Calculated properties

PBE gives hexagonal Co₃HfP₂ (P6/mmm, No. 191) a DOS within ~0.2 eV of E_F of 0.846 states/eV per atom, a spin polarisation in the vicinity of the Fermi level of 29.87 % and a max. atomic spin moment m_s of 0.261 μB.